According to HSE, Te on Si's site next to Te on Si's site in diamond cubic Si in Fd-3m (charge +1, spin 1/2, about C3v symmetry, nucleus: Si with 3 Si at 2.33 to 2.35 Å and 1 Te at 2.57 Å, 4.88 Å from the atom with the most spin, mean of 3 alike) (remark: probably depends on the cell's size) has a net spin within the atom's Voronoi cell of 0.011 electrons, a p-orbital spin population in the atom's PAW sphere of 0.002 electrons and a N_d↑ − N_d↓ in the atom's PAW sphere of 0.001 electrons.
At the optB88-vdW//rev-vdW-DF2 level, SiClF3(ads) → SiClF2(ads) + F(ads) on HfSi(210) (Si termination, b < c < a setting) (remark: not checked against measurements) shows a Δ_rE for separately adsorbed species of -1.40 eV.
According to transition-state theory on PBEsol, a Ru self-adatom on Ru(0001) in the presence of 0.25 ML S (remark: not checked against measurements; functionals disagree on its spin; the added element's arrangement is assumed; the prefactor is assumed, and may be tenfold off) has a Γ_hop per path in the easiest direction at 25 °C of 4.9 s⁻¹, a Γ_hop per path in the easiest direction at 100 °C of 1700 s⁻¹, a Γ_hop per path in the easiest direction at 250 °C of 1.4e+06 s⁻¹ and a Γ_hop per path in the easiest direction at 400 °C of 6.1e+07 s⁻¹.
According to PBEsol ΔSCF on r2SCAN+rVV10 geometries, a C atom (bonded to 3 H and C; one of 6 alike) of intact adsorbed Al(OiPr)3 on hydroxylated alpha-phase Al2O3 (0001) with 15.3 × 10¹⁴ bridging OH groups per cm² (adsorbed at an areal density of 0.73/nm²) (remark: not checked against measurements) has a core-level C 1s binding-energy shift (relative to C bonded to 3 H and C in gaseous Al(OiPr)3) of -1.07 eV.
According to RPBE on rescaled rev-vdW-DF2 geometries, the Si-terminated (021) surface of C49-TiSi2 containing one Sb-on-Ti point defect at a depth of 1.3 Å (a < c < b axis convention, Sb leaves the site on relaxation) (remark: the same calculation in rev-vdW-DF2 missed its lab check on pure metals; the real surface would probably be partly covered by its own adatoms) has a substitution energy E_sub with SbH3 gas minus 3/2 H2 as the Sb reservoir and solid Ti as the Ti reservoir of 1.17 eV.
According to LAK + Landauer transport, H at the Σ11 (332)[1-10] symmetric tilt grain boundary in fcc Cu (interstitial, 0.83 solute atoms per nm²) (remark: the same calculation in r2SCAN missed its lab check on pure metals' clean boundaries; may not be converged) has a solute-induced increase in specific grain boundary resistance of 0.019 fΩ m², an area-normalized resistance of 0.205 fΩ m², an average electron reflection coefficient of 18.7 % and a specific Landauer conductance (per unit area) of 0.9108 ×10¹⁵ S/m².
According to PBE0-D3(BJ)/SMD//B3LYP-D4 with no outer waters, the aqueous equilibrium [Mo(OH)4(H2O)2] + C4H6O6 ⇌ [Mo(C4H3O6)(OH)(H2O)2] + 3 H2O (ligand, in any protonation state: L-tartrate) (remark: not checked against measurements, and ωB97M-V/SMD's mean absolute error on binding constants is 9.3 log units) has a log_10 K (25 °C) of 12.2.
According to RPBE//rev-vdW-DF2, the reaction Ni(CH2CHCH2)2* → Ni(CH2CHCH2)(CH2CCH2)* + H* on Ni-terminated δ-Ni2Si(100) (b < a < c) with 22.9 Ni per nm² preadsorbed (1.05 nm² of surface per periodic cell) (remark: close to its periodic image, so may depend on the cell's size; an adsorbed state may be short-lived; the program warned about an electronic state; only an estimate, as no saddle converged) has an E_TS − E_IS, with the adsorbed reactant as initial state of 1.10 eV.